DFT results

CrCmOS2 [C2/m]
functional: DFT-HSE06
theoretical band gap Eg: 1.37 eV